Calculated properties

Formula & Space group & System & Method & Remark & Result \\
\hline
an extra Mg atom in amorphous SrTiO3 & - & charge +2, mean over cells' lowest sites & r2SCAN meta-GGA & this method missed its lab check; a learned potential made the glass & distance from Mg to its nearest atom 1.93 Å \\
hexagonal GaN & P6_3mc, #186 & Mg substituting for Ga at an a-type threading edge dislocation (TED), Burgers vector 1/3⟨11-20⟩, line along [0001], glide plane (1-100), core structure: 8 ring, one defect per 10.4 Å of line & r2SCAN meta-GGA & - & distance from Mg to its nearest atom (at the core, charge -1) 2.10 Å; Löwdin charge of Mg (at the core, charge -1) 1.61 e; distance of its best site from the core's centre (charge -1) 2.4 Å; excess Voronoi volume of its best site in the clean core (charge -1) 15.6 % \\